{"formula": "ordered Mg₀.₇₅Zn₀.₂₅O", "sg": "Cmmm", "xc": "WC", "remark": "doubtful: it includes the strain energy of another functional's geometry", "ΔE relative to P4/mmm [meV per atom]": -0.46}
{"formula": "ThCr2Si2-type BaPd₂As₂", "case": "initial symmetry I4/mmm", "xc": "PW91", "remark": "doubtful: it includes the strain energy of another functional's geometry", "ΔE relative to P4/mmm [meV per atom]": 3.43}
{"formula": "Sr₂ZrNbO₆", "sg": "I4/m", "xc": "MACE-MPA-0 (machine-learned potential)", "ΔE relative to P4/mmm [meV per atom]": -24.23}
{"formula": "Sr2ZrTiO6", "sg": "P4mm", "xc": "GGA-PBEsol", "ΔE relative to P4/mmm [meV per atom]": -4.39}
{"formula": "Sr₂ZrRuO₆", "sg": "I4/m", "xc": "PW91", "remark": "doubtful: it includes the strain energy of another functional's geometry", "ΔE relative to P4/mmm [meV per atom]": -54.03}
{"formula": "Sr₂HfSnO₆", "sg": "I4/m", "xc": "r2SCAN meta-GGA", "remark": "doubtful: it includes the strain energy of another functional's geometry", "ΔE relative to P4/mmm [meV per atom]": -31.93}
{"formula": "Pb2ZrTiO6", "sg": "R3m", "xc": "r2SCAN meta-GGA", "ΔE relative to P4/mmm [meV per atom]": -36.66}
{"formula": "NaBiS₂", "sg": "R3̄m", "xc": "r2SCAN+D3(BJ)", "remark": "doubtful: it includes the strain energy of another functional's geometry", "ΔE relative to P4/mmm [meV per atom]": -86.70}
{"formula": "Pb₂SnHfO₆", "sg": "R3m", "xc": "PW91", "remark": "doubtful: it includes the strain energy of another functional's geometry", "ΔE relative to P4/mmm [meV per atom]": -29.69}
{"formula": "Pb₂SnTiO₆", "sg": "P4mm", "xc": "SCAN", "remark": "doubtful: it includes the strain energy of another functional's geometry", "ΔE relative to P4/mmm [meV per atom]": -30.99}
{"formula": "InSb", "sg": "Cmcm", "xc": "GGA-PBE", "remark": "doubtful: it includes the strain energy of another functional's geometry", "ΔE relative to P4/mmm [meV per atom]": -100.5}
{"formula": "ordered BaZr₀.₅Ti₀.₅O₃", "sg": "P4mm", "xc": "rigid-ion Morse (force field)", "ΔE relative to P4/mmm [meV per atom]": 0.00}
{"formula": "LiInO2", "sg": "R-3m", "xc": "r2SCAN meta-GGA", "ΔE relative to P4/mmm [meV per atom]": -277.9}
{"formula": "NaBiTi₂O₆", "sg": "R3", "xc": "PBE+U", "remark": "doubtful: it includes the strain energy of another functional's geometry", "ΔE relative to P4/mmm [meV per atom]": -16.24}
{"formula": "BiSb", "sg": "R3m", "xc": "r2SCAN+SOC", "remark": "doubtful: it includes the strain energy of another functional's geometry", "ΔE relative to P4/mmm [meV per atom]": -90.60}
{"formula": "ordered CaZr₀.₅Ti₀.₅O₃", "sg": "P4mm", "xc": "revTPSS", "remark": "doubtful: it includes the strain energy of another functional's geometry", "ΔE relative to P4/mmm [meV per atom]": -45.45}
{"formula": "Pb₂ZrNbO₆", "sg": "P4mm", "xc": "SevenNet-0 (machine-learned potential)", "ΔE relative to P4/mmm [meV per atom]": -13.21}
{"formula": "ordered Mg₀.₅Zn₀.₅O", "sg": "P3m1", "xc": "GGA-PBE", "ΔE relative to P4/mmm [meV per atom]": -39.62}
{"formula": "AuIn", "sg": "Fm3̄m", "xc": "GGA-PBEsol", "remark": "doubtful: it includes the strain energy of another functional's geometry", "ΔE relative to P4/mmm [meV per atom]": -44.89}
{"formula": "CuIn", "sg": "R3̄m", "xc": "WC", "remark": "doubtful: it includes the strain energy of another functional's geometry", "ΔE relative to P4/mmm [meV per atom]": 44.66}
{"formula": "TiW", "sg": "R3̄m", "xc": "PET-OMat-S (machine-learned potential)", "ΔE relative to P4/mmm [meV per atom]": 123.4}
{"formula": "cubic ScPb₂TaO₆", "sg": "Fm3̄m", "xc": "GGA-PBE", "remark": "doubtful: it includes the strain energy of another functional's geometry", "ΔE relative to P4/mmm [meV per atom]": -24.10}
{"formula": "RuIr", "sg": "P6̄m2", "xc": "GGA-PBE", "remark": "doubtful", "ΔE relative to P4/mmm [meV per atom]": 5.01}
{"formula": "NiFe", "sg": "Pm3̄m", "xc": "DFT-LDA", "remark": "doubtful: it includes the strain energy of another functional's geometry", "ΔE relative to P4/mmm [meV per atom]": 181.7}
{"formula": "WReO₆", "sg": "Fm3̄m", "xc": "GGA-PBE", "remark": "doubtful: it includes the strain energy of another functional's geometry", "ΔE relative to P4/mmm [meV per atom]": -3.57}
{"formula": "KLaSn₂O₆", "sg": "P4/mmm", "case": "space group Cm before optimization", "xc": "GGA-PBEsol", "ΔE relative to P4/mmm [meV per atom]": 0.01}
{"formula": "ordered PbHf₀.₅Ti₀.₅O₃", "sg": "P4mm", "xc": "TPSS", "remark": "doubtful: it includes the strain energy of another functional's geometry", "ΔE relative to P4/mmm [meV per atom]": -28.07}
{"formula": "NaLaZr₂O₆", "sg": "Imm2", "xc": "GGA-PBEsol", "ΔE relative to P4/mmm [meV per atom]": -27.27}
{"formula": "PtMn", "sg": "R3̄m", "xc": "r2SCAN meta-GGA", "remark": "not the ground state", "ΔE relative to P4/mmm [meV per atom]": 258.5, "νH": 0.346, "longitudinal acoustic velocity (polycrystalline average) [km s⁻¹]": 4.231, "vt (polycrystal) [km s⁻¹]": 2.055, "Debye temperature from elastic wave velocities [K]": 277.9}
{"formula": "Ba₂SnTiO₆", "sg": "P4mm", "xc": "GGA-PBE", "ΔE relative to P4/mmm [meV per atom]": -14.57}
{"formula": "rhombohedral AgBiSe₂", "sg": "R3̄m", "xc": "WC", "remark": "doubtful: it includes the strain energy of another functional's geometry", "ΔE relative to P4/mmm [meV per atom]": -97.69}
{"formula": "InAs", "sg": "Cmcm", "xc": "GFN1-xTB (tight binding)", "remark": "doubtful: it relaxed to a cell whose proportions differ from the given one's by over 8%", "ΔE relative to P4/mmm [meV per atom]": -644.2}